| compound | space group | case | functional | remark | result |
|---|---|---|---|---|---|
| ZnAlPS | R3m | +2% biaxial strain in the (10-10) plane | PBEsol+U | - | computed lowest direct band-gap energy E_dir 1.845 eV |
| CdZn3Se3Te | Cm, no. 8 | uniaxially strained by +1.5% along [001] | MACE-MPA-0 (machine-learned potential) | - | E(ε) − E(0) 0.926 meV/atom; σ (uniaxial, tension positive) 0.754 GPa |
| ordered Sc0.5In0.5N | Pmmn, no. 59 | - | DFT (PBEsol) | - | S-wave velocity of the polycrystalline material 4.173 km s⁻¹; Debye temperature derived from elastic moduli 604.7 K |
| Tl3TeI | C2/m, no. 12 | - | r2SCAN+rVV10 | - | heat of formation -0.5 eV/atom |
| KSrSb | P6_3/mmc, no. 194 | - | mBEEF | - | harmonic mean of the directional hole effective masses 0.216 m_0 |
| Rb3ClBr2 | P-3m1 | on the lattice of Cs3ClBr2 | DD-r2SCANH | - | computed bandgap energy 7.3 eV |
| AgCuF6 | R-3 | +2.4% biaxial strain in the (11-20) plane | r2SCAN meta-GGA | - | lowest optical-branch frequency at the BZ center (negative for an imaginary mode) 116.0 cm^-1 |
| ordered Mg0.25Cd0.75Te | P3m1, no. 156 | at the lattice parameters of MgZn3Te4 | PET-OMat-S (machine-learned potential) | without LO-TO splitting | maximum zone-center phonon frequency (no LO-TO splitting) 301 cm^-1 |
| B3PAsSb | P3m1, no. 156 | uniaxially strained by +1.6% along [0001] | DFT (PBEsol) | - | V/N 14 Å³/atom |
| B4N3As | P3m1, no. 156 | -1.2% isotropic strain within the (0001) plane | BLYP | - | V/N 8 Å³/atom |
| KAlC2O6 | R-3, no. 148 | - | mBJ | - | electron band mass 1.60 m_0 |
| HfZrGeP | R3m, no. 160 | - | MS-B86bl | - | V/N 19 Å³/atom |
| ordered Sc0.5Al0.5N | C2/m, no. 12 | uniaxially strained by +1% along [100] | PET-OMAD-S (machine-learned potential) | - | E(ε) − E(0) 1.324 meV/atom; σ (uniaxial, tension positive) 4.324 GPa |
| tin monocarbide | P3m1, no. 156 | +2.4% biaxial strain in (0001), no Poisson relaxation | DFT-LDA | - | computed bandgap energy 0.5 eV |
| Pb2SnS2Se | P3m1, no. 156 | - | HSE06 hybrid DFT | - | heat of formation -0.5 eV/atom |
| Ca2Si3 | Immm | - | HSE06 hybrid DFT | - | electronic DOS in a window of about ±0.2 eV centered on the Fermi energy 0.334 states/eV per atom |